{"formula": "Ni3Si (110) on Mg2GeO4 (110)", "xc": "r²SCAN+rVV10 with HSE06 band edges", "remark": "this method failed a lab check: a barrier's change between two metals on one substrate", "electron barrier height [eV]": 1.81, "hole barrier height [eV]": 3.43}
{"formula": "WC (11-20)/LiPb (11-20)", "xc": "r²SCAN+rVV10", "ideal work of separation (W_sep) [J/m²]": 2.37, "shortest film–substrate distance [Å]": 2.07, "contact potential [eV]": 0.956}
{"formula": "Sc2FeSi2", "sg": "C2/m", "xc": "r²SCAN", "formation energy [eV atom⁻¹]": -0.7}
{"formula": "Ni3Si (110)/MnSb (10-10)", "xc": "r²SCAN+rVV10", "ideal work of separation (W_sep) [J/m²]": 2.95, "shortest film–substrate distance [Å]": 2.49, "contact potential [eV]": 0.0689}
{"formula": "cubic C (111)/Mg2Si (111)", "xc": "r²SCAN+rVV10", "shortest film–substrate distance [Å]": 2.03}
{"formula": "Zn3Mo2O9 (001)/YF3 (101) heterointerface", "xc": "r²SCAN+rVV10 with HSE06 band edges", "valence band discontinuity ΔE_v (positive if higher in Zn3Mo2O9) [eV]": 2.77, "conduction band discontinuity ΔE_c (positive if higher in Zn3Mo2O9) [eV]": -3.14}
{"formula": "Ta2O5 (100)/cubic LaAlO3 (110) heterointerface", "xc": "r²SCAN+rVV10 with HSE06 band edges", "valence band discontinuity ΔE_v (positive if higher in Ta2O5) [eV]": -0.209, "conduction band discontinuity ΔE_c (positive if higher in Ta2O5) [eV]": -0.391}
{"formula": "Ni9SnSi2", "sg": "P4/mmm", "xc": "r²SCAN", "crystal density [g cm⁻³]": 8.75, "decomposition energy ΔE_d (compound minus competing phases) [meV/atom]": 16, "energy of cohesion [eV atom⁻¹]": 4.86, "electronic DOS g(E_F) [per eV per atom]": 0.42}
{"formula": "K2S (111)/Si (100), fit 2", "xc": "r²SCAN+rVV10", "shortest film–substrate distance [Å]": 2.29, "interfacial dipole energy [eV]": -3.18}
{"formula": "C2/c ZrMo2O8(20-1) on P63mc PbI2(0001)", "xc": "r²SCAN+rVV10", "ideal work of separation (W_sep) [J/m²]": 0.262, "shortest film–substrate distance [Å]": 2.54, "interfacial dipole energy [eV]": 0.363}
{"formula": "AlP (100)/tetragonal ZrO2 (001) heterointerface", "xc": "r²SCAN+rVV10 with HSE06 band edges", "valence band discontinuity ΔE_v (positive if higher in AlP) [eV]": 3.07, "conduction band discontinuity ΔE_c (positive if higher in AlP) [eV]": -0.355}
{"formula": "HoRh (111)/Au (111), fit 2", "xc": "r²SCAN+rVV10", "ideal work of separation (W_sep) [J/m²]": 2.95, "shortest film–substrate distance [Å]": 2.64, "contact potential [eV]": -1.25}